Formula	System	Functional	Remark	Core-level Ti 2p3/2 binding-energy shift (relative to the substrate's own line) [eV]	Initial-state part of the Ti 2p3/2 shift (relative to the substrate's own line) [eV]	Final-state (screening) part of the Ti 2p3/2 shift (relative to the substrate's own line) [eV]
bare TiN(100)	surface Ti atom (bonded to 5 N, and to S of the adsorbate; 0.1 Å below the adsorbate-free surface's top heavy atom) beside intact adsorbed BuSH, coverage 0.86 per nm²	r2SCAN ΔSCF on r2SCAN+rVV10 geometries	its lab check passed, but had no case like this	0.08	0.16	-0.08